Calculated properties

Cu4 cluster on a (101)-oriented α-cristobalite SiO2 substrate with a surface density of 4.9 Si-H/nm², no reaction with the surface by HSE06+D3(BJ)//r2SCAN+rVV10 (remark: the same calculation in r2SCAN+rVV10 missed its lab check; rests on an intact structure that is metastable against reacting with the surface) => energy of the heaped or upright form less the flat-lying form 0.38 eV
alpha-quartz GeO2 (space group P3121), interstitial F (F_{i}) diffusion, path: the lowest for long-range travel along one line, charge -1 by HSE06 (remark: a rival form or path lies close; not checked against measurements) => migration volume (positive if pressure raises the barrier) -11.0 Å³, slope of the migration barrier with tensile biaxial strain in the (001) plane 63 meV/%, slope of the migration barrier with tensile strain under uniaxial stress along [100] (minimum over orientations) 23 meV/%, slope of the migration barrier with tensile strain under uniaxial stress along [100] (maximum over orientations) 24 meV/%
Pt adatom on freestanding 1H-MoS2 (monolayer) with a triple S-column vacancy around one ring, landing site, 75 atoms in the sheet supercell by HSE06+rVV10 on r2SCAN+rVV10 geometries => highest filled level relative to the vacuum (on the atom's side) -6.01 eV, lowest empty level relative to the vacuum (on the atom's side) -5.12 eV
non-crystalline Al2O3 carrying 7.2 fluorine atoms per nm² of surface, O atom (bonded to H and C; donating an H bond to F) of intact adsorbed acetic acid, surface coverage 0.90 nm⁻² by r2SCAN on r2SCAN+rVV10 geometries (remark: one small patch, and a learned potential made the glass; the surface is metastable, as it has a lower form) => Bader charge of O (ground state) -1.22 e, Bader charge of O (with the core hole, counting its charge) -0.72 e, adsorbate's gain of Bader electrons with the core hole (which overstates the charge transfer) 0.10
In-Ga-Zn oxide (amorphous, 4:1:1 metal atomic ratio), In atom (with a share of the trapped electrons; neighbours O at 2.13, 2.18 and 2.21 Å; nearest metal In at 2.74 Å; 2.69 Å from the defect) at interstitial H (charge -1; as a hydroxyl; nearest metals Ga at 2.5 Å, In at 2.6 Å, In at 2.7 Å, Ga at 2.8 Å and In at 3.1 Å) by r2SCAN (remark: such values missed their lab check, which had only other elements; a learned potential made the glass; metals trap two of the electrons, and in HSE06 such forms are almost never as stable as charge +1; includes a lasting rearrangement of the glass) => quadrupole coupling C_Q of ¹¹⁵In 365 MHz, field-gradient asymmetry η 0.37
a free-standing (100) film of 6 cation layers cut from monoclinic (P21/c) HfO2, at +3% biaxial strain, bare by PBEsol on r2SCAN+rVV10 geometries (remark: not checked against measurements) => surface energy (mean of both faces, relative to the equally strained crystal) 1.7 J/m2, energy relative to the bulk monoclinic (P21/c) phase without strain 580.5 meV per cation, energy of the equally strained crystal that it was cut from relative to the bulk monoclinic (P21/c) phase without strain 70.8 meV per cation, magnitude of the difference between its faces' vacuum levels 0.00 eV
W(110) with a (2×1) array of threefold-coordinated O adatoms at a coverage of 0.5 ML, MoF6 adsorbed, 10 Pa gas pressure, 1.13 nm² cell by transition-state theory on rev-vdW-DF2//r2SCAN+rVV10 (remark: not checked against measurements; includes a rearrangement of the surface) => log10 of the equilibrium fractional coverage by the intact molecule, ignoring reactions (250 °C) -1.9
diamond cubic Si (space group Fd-3m), B on Si's site next to interstitial Mn, charge +1, spin 5/2, about C3v symmetry, nucleus: Mn with 1 B at 2.21 Å and 9 Si at 2.48 to 2.82 Å, part of the defect and with the most spin by HSE06 (remark: transition-metal guests' couplings missed their lab check; the orbital term is left out, and may be large) => isotropic ⁵⁵Mn hyperfine coupling a -90.6 MHz, axial ⁵⁵Mn hyperfine coupling b (A∥ = a + 2b) -0.49 MHz
bare Al(110) following bromine adsorption, 13.3 × 10¹⁴ cm⁻² Br added, removal of one surface atom as AlBr3(g), cell area 0.90 nm² by RPBE//r2SCAN+rVV10 (remark: not checked against measurements; a rebuilt layer, which a real surface needn't reach; an upper bound) => removal energy (at the easiest site found, with any ligands taken from the surface) -0.32 eV
Pt11Zr9 (space group I4/m), r2SCAN-relaxed structure by LAK => mean Fermi velocity 2.99 ×10⁵ m/s
YPtSi (space group Pnma), r2SCAN structure, axes b < a < c by r2SCAN + spin-orbit coupling + Boltzmann transport with a constant mean free path (remark: the same calculation in r2SCAN missed its lab check; a component's sign depends on the scattering that is assumed; so anisotropic that a polycrystal's value can lie far from the mean) => ordinary weak-field Hall coefficient at 295 K (negative if electron-like) (field along a) 5.26 ×10⁻¹⁰ m³/C, ordinary weak-field Hall coefficient at 295 K (negative if electron-like) (field along b) -2.40 ×10⁻¹⁰ m³/C, ordinary weak-field Hall coefficient at 295 K (negative if electron-like) (field along c) 3.25 ×10⁻¹⁰ m³/C, ordinary weak-field Hall coefficient at 295 K (negative if electron-like) (averaged over directions) 2.03 ×10⁻¹⁰ m³/C
AlMe3 adsorbed on amorphous Ta2O5 with 4.7 OH per nm², coverage 0.79 per nm², intact by r2SCAN+rVV10 (remark: not checked against measurements; one small patch, and a learned potential made the glass; counts from the monomer, though the vapour can be largely dimers; the surface is metastable, as it has a lower form) => adsorption energy (negative if bound) -1.79 eV